{"formula": "Li4MnOF5", "sg": "C2/m", "xc": "HSE06", "calculated E_gap [eV]": 3.91}
{"formula": "Sc8Ga2Sn", "sg": "C2/m", "xc": "r2SCAN", "plasma frequency ωp [eV]": 1.77, "Fermi-surface rms average of vF [×10⁵ m/s]": 1.73, "interconnect figure of merit ρλ [×10⁻¹⁶ Ω m²]": 29.6, "smallest principal plasma frequency [eV]": 1.55, "plasma frequency along the direction where it is highest [eV]": 2.07, "ρ0λ along the best axis [×10⁻¹⁶ Ω m²]": 21.8}